First-principles data

crystal, case, theory, remark, polar cation–anion off-centring along the film normal in cation layer 2 [angstrom], polar cation–anion off-centring along the film normal in cation layer 3 [angstrom], polar cation–anion off-centring along the film normal in cation layer 4 [angstrom], polar cation–anion off-centring along the film normal in cation layer 5 [angstrom], polar cation–anion off-centring along the film normal in cation layer 6 [angstrom], polar cation–anion off-centring along the film normal in cation layer 7 [angstrom]
short-circuited TiN(111)/Hf0.5Zr0.5O2(001)/TiN(111) capacitor with a polar Pca2_1 film and Ti-terminated electrodes, "8 cation planes thick, ordered alloy, rock-salt TiN strained to fit the film, abrupt single-domain model, polarization counted from cubic fluorite, polarized from bottom to top, with one added H atom between cation planes 7 and 8 from the bottom, one per 79 Å², neutral cell, planes counted from the interface that the polarization points away from", r2SCAN+rVV10, not checked against measurements; the film became distorted at an interface, 0.26, 0.27, 0.27, 0.27, 0.27, 0.20